DFT results

Calculations on B5PAs2Sb2 (Imm2, orthorhombic) with r2SCAN meta-GGA (remark: without LO-TO splitting) yield a highest Γ-point phonon frequency of 725 cm-1.
Calculations on magnetite (ferrosoferric oxide) (Fd-3m, cubic) (at 5 GPa) with HSE06 hybrid DFT yield a density of states within about 0.4 eV of the Fermi energy of 0.224 states/eV per atom and a spin polarization near E_F of -100 %.